Task: estimate the DFT-r2SCAN result for YPt5Sn2 in #71.
Answer: ΔHf -0.76 eV atom⁻¹

Task: estimate the DFT-r2SCAN result for Ti2NbC in #12 (remark: metallic, and in good metals electrons carry most of the heat).
Answer: electronic heat conductivity λe at 300 K by the Wiedemann–Franz–Lorenz law 17 W/mK, ratio of bulk to shear moduli (K/G) 2.79, longitudinal sound velocity 6.33 km/s, transverse elastic wave velocity vt 3.12 km/s, Debye velocity 3.50 km/s, ΘD 429 K and minimum lattice thermal conductivity 1.2 W/mK